First-principles data

[AM05] ordered Ta₀.₅Nb₀.₅ (Cmmm) (remark: doubtful: it includes the strain energy of another functional's geometry): energy of formation = 0.00 eV/atom
[PBEsol] hexagonal CsMgCl₃(112̄0) surface, 11.2 Å film (remark: doubtful: it includes the strain energy of another functional's geometry): surface energy = 0.18 J/m2
[PBE] HfTa₂C₃(101̄0) surface (P3̄m1), 11.0 Å film: work function = 4.57 eV
[PBEsol] HfO₂, (010) thin film, about 8 Å thick, with Ti for the outermost Hf: calculated smallest direct gap = 2.312 eV